First-principles data

We ran r²SCAN+rVV10 on PbBi2S4 in R-3m and found that its formation energy is -0.49 eV/atom.
We ran r²SCAN on Mg₅N₂S₂ in Ima2 and found that its formation energy is -1.15 eV/atom.
When Pb₃O₂Te in P2₁/m is calculated with PBE, the formation energy is -0.85 eV/atom.
We ran PBE on NaOH in P2₁2₁2₁ and found that its formation energy is -1.30 eV/atom. In the lab, NaOH (Cmcm) shows a formation enthalpy of -425.61 kJ/mol (298.15 K).
We ran r²SCAN+U on CoF3 in P21/c and found that its formation energy is -2.10 eV/atom. Experiment gives CoF3 (R-3c) a formation enthalpy of -187 kcal/mol (single crystal, 298 K).
When MnPtBe in P4/nmm is calculated with r²SCAN, the formation energy is -0.52 eV/atom.
We ran PBE on W3Ir7Cu10 in P4/mmm (no spin) and found that its formation energy is -0.06 eV/atom.
When Sr₂La₂MoO₈ in C2/m is calculated with r²SCAN, the formation energy is -3.00 eV/atom.